Computed values

Calculations on tetragonal Ag$_{2}$GaAlTe$_{4}$ (I-4) with r²SCAN yield a density of 5.56 g/cm³, an energy above competing phases of 1 meV/atom and a cohesive energy of 3.04 eV/atom. Calculations on CuWO3F2 (P21/m) with r2SCAN+U yield a density of 6.22 g/cm³ and an energy above competing phases of -14 meV/atom. Calculations on tetragonal Ga$_{4}$GeSb$_{2}$Se (I-42m) with r2SCAN+rVV10 yield a density of 5.39 g/cm³, an energy above competing phases of 27 meV/atom and a cohesive energy of 3.31 eV/atom. With r²SCAN, we obtain for orthorhombic Sc$_{3}$Ge$_{7}$ (Cmmm) a density of 5.89 g/cm³, an energy above competing phases of 82 meV/atom, a cohesive energy of 4.37 eV/atom and a states at Fermi level of 0.32 per eV per atom. Calculations on Zr3AuS (Cmcm) with r2SCAN+rVV10 yield a density of 8.34 g/cm³, an energy above competing phases of 2 meV/atom, a cohesive energy of 5.96 eV/atom and a states at Fermi level of 0.86 per eV per atom. Calculations on orthorhombic Li$_{4}$CaGa (Imma) with r²SCAN yield a density of 1.85 g/cm³, an energy above competing phases of 33 meV/atom, a cohesive energy of 2.03 eV/atom and a states at Fermi level of 0.41 per eV per atom. Calculations on orthorhombic CsLuZnTe$_{3}$ (Cmcm) with r2SCAN+rVV10 yield a density of 6.03 g/cm³, an energy above competing phases of -25 meV/atom and a cohesive energy of 3.68 eV/atom. Calculations on orthorhombic Ni$_{4}$Sn (Imma) with r²SCAN yield a density of 9.56 g/cm³, an energy above competing phases of 73 meV/atom, a cohesive energy of 4.41 eV/atom and a states at Fermi level of 0.85 per eV per atom. Calculations on tetragonal PaSc$_{3}$Pd$_{12}$ (P4/mmm) with r²SCAN yield a density of 10.56 g/cm³, an energy above competing phases of 0 meV/atom, a cohesive energy of 5.10 eV/atom and a states at Fermi level of 0.25 per eV per atom. Calculations on In3AlN4 (Pmn21) with r²SCAN yield a density of 6.30 g/cm³, an energy above competing phases of 16 meV/atom and a cohesive energy of 4.21 eV/atom. With r²SCAN, we obtain for orthorhombic AcAsO (Cmcm) a density of 7.93 g/cm³, an energy above competing phases of -115 meV/atom, a cohesive energy of 5.60 eV/atom and a states at Fermi level of 0.18 per eV per atom. In experiments on CaSiO3 (P-1), the density is 2.915 g/cm³ (wollastonite, triclinic). With r2SCAN+rVV10, we obtain for breyite (calcium metasilicate) a density of 3.13 g/cm³, an energy above competing phases of 8 meV/atom and a cohesive energy of 6.41 eV/atom. With PBEsol, we obtain for Cu2TeSe2 (C2/m) a density of 6.97 g/cm³, an energy above competing phases of 138 meV/atom and a states at Fermi level of 0.40 per eV per atom. With r²SCAN, we obtain for orthorhombic Ti$_{2}$VIn (Cmcm) a density of 6.16 g/cm³, an energy above competing phases of 22 meV/atom, a cohesive energy of 4.28 eV/atom and a states at Fermi level of 0.35 per eV per atom. Calculations on orthorhombic SrAg$_{4}$Ge$_{2}$ (Cmmm) with r²SCAN yield a density of 7.74 g/cm³, an energy above competing phases of 35 meV/atom, a cohesive energy of 3.23 eV/atom and a states at Fermi level of 0.33 per eV per atom. With vdW-DF-cx, we obtain for trigonal GeSiTe$_{3}$ (P-31m) a density of 5.72 g/cm³, an energy above competing phases of -8 meV/atom and a states at Fermi level of 0.46 per eV per atom. Calculations on Ba2Cu2CoO2S2 (I4/mmm) with r²SCAN yield a density of 5.95 g/cm³, an energy above competing phases of 90 meV/atom and a cohesive energy of 4.67 eV/atom. With r2SCAN+rVV10, we obtain for MgZnTeSe (R3m) a density of 4.51 g/cm³, an energy above competing phases of 38 meV/atom and a cohesive energy of 3.14 eV/atom. With r²SCAN, we obtain for tetragonal Y$_{5}$GaSn$_{2}$ (I4/mcm) a density of 5.69 g/cm³, an energy above competing phases of 11 meV/atom, a cohesive energy of 4.52 eV/atom and a states at Fermi level of 0.60 per eV per atom. Calculations on LaMnFeGe2 (I-4m2) with r²SCAN yield a density of 6.93 g/cm³, an energy above competing phases of 37 meV/atom, a cohesive energy of 4.45 eV/atom and a states at Fermi level of 0.20 per eV per atom. Calculations on stillwellite-type barium borophosphate with r²SCAN yield a density of 4.18 g/cm³, an energy above competing phases of -24 meV/atom and a cohesive energy of 6.13 eV/atom. Calculations on orthorhombic ZnGaON (Pmc2$_{1}$) with r²SCAN yield a density of 5.86 g/cm³, an energy above competing phases of 76 meV/atom and a cohesive energy of 4.06 eV/atom. With r2SCAN+rVV10, we obtain for tetragonal CaIn (I4/mmm) a density of 4.63 g/cm³, an energy above competing phases of -48 meV/atom, a cohesive energy of 3.02 eV/atom and a states at Fermi level of 0.38 per eV per atom. With r²SCAN, we obtain for Li4Ti2O5 (Cmmm) a density of 3.34 g/cm³, an energy above competing phases of 45 meV/atom, a cohesive energy of 5.31 eV/atom and a states at Fermi level of 0.20 per eV per atom. Experiment gives BaIn2Sb4 (Pnma) a density of 6.327 g/cm³ (orthorhombic, calculated from lattice parameters). With r2SCAN+rVV10, we obtain for orthorhombic BaIn$_{2}$Sb$_{4}$ (Pnma) a density of 6.22 g/cm³, an energy above competing phases of 1 meV/atom and a cohesive energy of 3.17 eV/atom. With r²SCAN, we obtain for tetragonal Cd$_{4}$O$_{3}$S (I-42m) a density of 6.07 g/cm³, an energy above competing phases of 96 meV/atom and a cohesive energy of 3.00 eV/atom. Experiment gives TlMnCl3 (phase not stated) a density of 4.856 g/cm³ (298 K, from lattice constants). With r²SCAN, we obtain for TlMnCl3 (Pnma) a density of 4.87 g/cm³, an energy above competing phases of -8 meV/atom and a cohesive energy of 3.31 eV/atom. With r2SCAN+rVV10, we obtain for rhombohedral RbSn$_{2}$Sb$_{2}$ (R-3m) a density of 5.46 g/cm³, an energy above competing phases of 34 meV/atom, a cohesive energy of 2.93 eV/atom and a states at Fermi level of 0.44 per eV per atom. Measurements on CaMn0.5Ta0.5O3 (alloy, orthorhombic perovskite, Pnma) find a density of 5.811 g/cm³ (X-ray density). Calculations on Ca2MnTaO6 (P21/m) with r²SCAN yield a density of 5.82 g/cm³, an energy above competing phases of 15 meV/atom and a cohesive energy of 6.27 eV/atom. Calculations on Bi4Se3S3 (Pmc21) with r2SCAN+rVV10 yield a density of 7.29 g/cm³, an energy above competing phases of 11 meV/atom and a cohesive energy of 3.17 eV/atom. With r2SCAN+rVV10, we obtain for monoclinic NaAgCl$_{4}$ (P2$_{1}$/c) a density of 3.14 g/cm³, an energy above competing phases of 16 meV/atom and a cohesive energy of 2.60 eV/atom. With r2SCAN+rVV10, we obtain for orthorhombic Y$_{3}$Cu$_{4}$Si$_{4}$ (Immm) a density of 5.76 g/cm³, an energy above competing phases of 10 meV/atom, a cohesive energy of 5.13 eV/atom and a states at Fermi level of 0.20 per eV per atom.